association complex formed by RuF5 and AlCl3 in the gas phase before they exchange ligands to yield RuClF4 and AlCl2F, spin multiplicity 4 | PBE0-D3(BJ)//ωB97X-D3(BJ) (remark: not checked against measurements; spin-contaminated) | H_rel (298 K, separated reactants as zero): -98.3 kJ/mol
ligand-transfer intermediate in the gas-phase reaction ScBr3 + Al(CH3)3 → Sc(CH3)Br2 + Al(CH3)2Br, S = 0, new bonds formed and old bonds not yet broken | PW6B95-D3(BJ)//ωB97X-D3(BJ) (remark: not checked against measurements) | H_rel (298 K, separated reactants as zero): -141.9 kJ/mol
ligand-transfer intermediate in the gas-phase reaction AlF3 + AlCl3 → AlClF2 + AlCl2F, S = 0, new bonds formed and old bonds not yet broken | r2SCAN-D4//ωB97X-D3(BJ) (remark: not checked against measurements) | H_rel (298 K, separated reactants as zero): -175.2 kJ/mol
product complex for the gas-phase ligand-exchange reaction TiBr4 + AlCl3 → TiBr3Cl + AlBrCl2, singlet state | PBE0-D3(BJ)//ωB97X-D3(BJ) (remark: not checked against measurements) | H_rel (298 K, separated reactants as zero): -57.7 kJ/mol
post-reaction complex in the gas-phase reaction of Al(CH3)3 with SiCl(OSiH3)3 to give Al(CH3)2Cl and Si(CH3)(OSiH3)3, singlet; second reactant: a molecular model of a chloride; surface modeled: silica | PBE0-D3(BJ)//ωB97X-D3(BJ) (remark: not checked against measurements) | H_rel (298 K, separated reactants as zero): -162.5 kJ/mol
product complex of the gas-phase ligand exchange NiCp2 + AlCl3 → NiCpCl + AlCpCl2, total spin 1 | PW6B95-D3(BJ)//ωB97X-D3(BJ) (remark: not checked against measurements) | H_rel (298 K, separated reactants as zero): -74.6 kJ/mol
initial complex formed by MoCl4 and Si2H6 en route to Mo(SiH3)Cl3 and SiH3Cl via gas-phase silylation, total spin 1 | PW6B95-D3(BJ)//ωB97X-D3(BJ) (remark: not checked against measurements) | H_rel (298 K, separated reactants as zero): -18.0 kJ/mol
reactant complex (RC) for the addition reaction MoO2F2 + CH3OH → Mo(OHCH2O)(OH)F2 in the gas phase, singlet state | r2SCAN-D4//ωB97X-D3(BJ) (remark: not checked against measurements) | H_rel (298 K, separated reactants as zero): -61.9 kJ/mol